First-principles data

Q: What does hybrid DFT (HSE06) give for AlNb6Sb (space group #200) (on the lattice of Nb6WAl)?
A: The density of states within about 0.2 eV of the Fermi energy is 1.038 states/eV per atom.

Task: estimate the hybrid DFT (HSE06) result for Al2RuGa3 (space group R-3m) (on the lattice of Mg2RuGa3).
Answer: density of states within about 0.2 eV of the Fermi energy 0.429 states/eV per atom